trigonal Nb10Ge6B (space group P-31m, No. 162); r2SCAN; interband ε2 (0.5 eV): 75; interband ε2 (0.75 eV): 55; interband ε2 (1 eV): 38; interband ε2 (1.25 eV): 32; interband ε2 (1.5 eV): 28; interband ε2 (2 eV): 22
LaRuGa2 (space group Pnma); r2SCAN; interband ε2 (0.5 eV): 24; interband ε2 (0.75 eV): 34; interband ε2 (1 eV): 29; interband ε2 (1.25 eV): 24; interband ε2 (1.5 eV): 22; interband ε2 (2 eV): 23
cubic La2Rh3Bi2 (space group I2_13, No. 199); r2SCAN; interband ε2 (3 eV): 13; interband ε2 (5 eV): 10
hexagonal SrZn3Al2 (space group P6/mmm, No. 191); r2SCAN; interband ε2 (0.5 eV): 35; interband ε2 (0.75 eV): 46; interband ε2 (1 eV): 55; interband ε2 (1.25 eV): 46; interband ε2 (1.5 eV): 35; interband ε2 (2 eV): 26